| compound | case | method | remark | net spin moment (charge +2) [μB] |
|---|---|---|---|---|
| m-hafnium oxide | Ca-Lu pair (CaHf–LuHf) | HSE06 | the host may rearrange around Ca_Hf–Lu_Hf(+2); another spin is within 0.1 eV | 1 |